First-principles data

| Compound | Case | Method | Remark | Energy with respect to surface-adsorbed O [eV] |
|---|---|---|---|---|
| Ru(0001) with subsurface interstitial O | the most weakly bound atom of an adsorbed layer of 15.7 O atoms/nm² (9 per cell), with the others left on the surface, most stable site up to 2.15 Å deep | rev-vdW-DF2 | this method missed its lab check on pure metals | 2.30 |